Calculated properties

## Ba4CdSn6 (P-6m2)
DFT-PBE results
minimum plasma frequency over all directions: 0.96 eV
ωp (maximum over directions): 2.55 eV
rms Fermi velocity: 2.67 10⁵ m/s
ρ0λ: 53.2 10⁻¹⁶ Ω m²
best-axis ρλ product: 24.2 10⁻¹⁶ Ω m²
product of bulk resistivity and mean free path along the least favourable axis: 133.1 10⁻¹⁶ Ω m²

## Lu3Ag2AuO6 (C2/m)
DFT (r2SCAN) results
formation enthalpy: -2.46 eV atom⁻¹